Simulation summary

Compound; Symmetry; Theory; Result; experimental value
vacancy-ordered double perovskite Cs2PbCl6; Fm-3m; DFT-r2SCAN; "crystal density 3.892 g cm⁻³; average nearest-neighbor distance ⟨dNN⟩ 2.810 Å; unit cell dimension a 10.54 Å; average of the 6 shortest interatomic distances from the Pb site 2.548 Å"; a = 10.42 Å (K2PtCl6 type)
cubic Sc3PbC; Pm-3m; DFT-PBEsol; V/N 18 Å3/atom; -